Q: What does r2SCAN+rVV10 give for Sr2SnSe4 (P21/m)?
A: The hole effective mass along the b axis is 0.24 mₑ, the hole effective mass at 4° from the normal to the bc plane is 2.1 mₑ and the valence-band hole effective mass at an angle of 4° to c is 2.9 mₑ.

Q: What does r2SCAN meta-GGA give for Y4FeSb (C2/c, no. 15)?
A: The Fermi-level density of states is 0.51 per eV per atom.

Task: estimate the r2SCAN meta-GGA result for Sc2Co5GaB2 (P4/mbm).
Answer: modulus of elasticity in shear 117 GPa, tensile modulus 290 GPa, Poisson's ratio ν 0.24, theoretical density 7.13 g/cm³, hydrostatic bulk modulus 186 GPa and elastic anisotropy index Aᵁ 0.02

Task: estimate the r2SCAN meta-GGA result for Ti2SnS (R3m, no. 160).
Answer: formation enthalpy -0.91 eV/atom

Task: estimate the r2SCAN meta-GGA result for tetragonal BaO2.
Answer: mh* (ab plane) 5.8 mₑ and hole effective mass along the c axis 1.5 mₑ

Q: What does r2SCAN meta-GGA give for Y2Pt4InSn3 (P-4m2, no. 115)?
A: The ħω_p is 4.72 eV, the RMS Fermi velocity is 6.22 ×10⁵ m/s, the ρ0λ product is 14.3 ×10⁻¹⁶ Ω m², the lowest free-carrier plasma energy is 3.92 eV, the ωp,max is 5.08 eV and the ρλ product along the best axis is 12.4 ×10⁻¹⁶ Ω m².

Task: estimate the r2SCAN meta-GGA result for Yb3AuIn3Ge2 (P-62m, no. 189).
Answer: imaginary part of the dielectric constant due to interband transitions at 3 eV 19 and imaginary part of the dielectric constant due to interband transitions at 5 eV 5.2

Q: What does r2SCAN meta-GGA give for Pr2Ti3O8Cl2 (Pbcn, no. 60)?
A: The Pr 5d electron count per atom (filled states) is 1.2, the praseodymium 5d band centre (filled states only, valence band top at zero) is -2.37 eV, the Ti 3d electron count per atom (filled states) is 2.0, the titanium 3d band centre (filled states only, valence band top at zero) is -2.81 eV, the O 2p electron count per atom (filled states) is 4.9 and the oxygen 2p band centre (filled states only, valence band top at zero) is -1.98 eV.

Q: What does r2SCAN meta-GGA give for the 99Ru Mössbauer spectrum of Ru2GaAs (P4/mmm, no. 123)?
A: The isomer shift (IS) at the Ru site relative to Ru metal is -0.67 mm/s, the Mössbauer quadrupole coupling of ruthenium is 0.04 mm/s, the ruthenium electric field gradient (Vzz) is 0.55 ×10²¹ V/m² and the EFG asymmetry (Ru) is 0.00.

Task: estimate the r2SCAN+U result for Cr2UO6 (P-31m).
Answer: K0 219 GPa

Q: What does r2SCAN meta-GGA give for Li6Np2O7 (P-1)?
A: The me* (DOS) is 13 mₑ, the CB effective density of states at room temperature is 1.2e+21 cm^-3, the ΔE to next CB (same spin) is 0.09 eV, the effective mass (holes) is 32 mₑ, the hole density-of-states effective mass is 19 mₑ and the valence band effective density of states Nv at room temperature is 2.1e+21 cm^-3.

Task: estimate the r2SCAN meta-GGA result for PdPt2Cu (P4/mmm).
Answer: Pd-site μ_spin magnitude (incl. SOC) 0.00 μB and total spin magnetic moment with spin-orbit coupling 0.00 μB per formula unit